r²SCAN predicts that the V_{Y}⁰ defect in intermetallic La₂YSc (Cm) (vs. pure elements, 36 atoms/cell) (remark: doubtful: it includes the strain energy of another functional's geometry) has a formation energy of 1.30 eV. rVV10 gives the V_{S}⁰ defect in UAsS (I4/mmm) (vs. pure elements, 30 atoms/cell) (remark: doubtful: it includes the strain energy of another functional's geometry) a formation energy of 4.42 eV. r²SCAN predicts that the Mn_{Ga}⁰ defect in intermetallic WMn₂Ga (Fm-3m) (vs. pure elements, 32 atoms/cell) (remark: doubtful) has a formation energy of 0.67 eV. r²SCAN predicts that a neutral Au-on-Ir antisite in Ir2AuZn3 (Cmmm) (24-atom cell, from the pure elements) has a formation energy of 0.34 eV. r²SCAN gives the V_{Si}⁰ defect (site 1 of 3) in Si₉C (I-4) (30-atom cell, Si-rich growth conditions) a formation energy of 3.57 eV. r²SCAN predicts that the K_{Au}⁰ defect in potassium sodium gold phosphide KNa₂Au₃P₂ (R-3m) (vs. pure elements, 32 atoms/cell) (remark: doubtful) has a formation energy of 1.47 eV. HSE06 gives the Ni_{La}⁰ defect (7-fold site) in intermetallic La₄Ni₃Pb₄ (R3) (vs. pure elements, 33 atoms/cell) (remark: doubtful: it includes the strain energy of another functional's geometry) a formation energy of 1.14 eV. HSE06 predicts that the V_{Zn}⁰ defect in calcium zinc silicide CaZn₄Si₃ (P4/mmm) (vs. pure elements, 32 atoms/cell) (remark: doubtful: it includes the strain energy of another functional's geometry) has a formation energy of 0.47 eV.